{"formula": "orthorhombic samarium cobaltite(100)", "case": "terminated by 2 O, with Sm beneath, from the bulk band edges", "xc": "HSE", "remark": "4f levels left out", "electron affinity [eV]": 4.37}
{"formula": "monoclinic NaPbYO3", "sg": "P21/m", "xc": "r2SCAN+rVV10", "formation energy [eV per atom]": -2.41}
{"formula": "triclinic ordered Ba0.75Sr0.25MoO4(01-1)", "sg": "P1", "case": "terminated by 2 Ba, with 2 O beneath, from the bulk band edges", "xc": "HSE", "ionization energy [eV]": 6.45}
{"formula": "tetragonal AgAlGeO4(100)", "sg": "I-4", "case": "terminated by half a layer of O, with O beneath, from the bulk band edges", "xc": "r²SCAN", "electron affinity [eV]": 5.62}